DFT results

At the HSE06 level, C$_{6}$N$_{4}$ (ethenetetracarbonitrile) (space group P4$_{2}$/mnm) shows an average volume per atom of 21.2 Å³ per atom.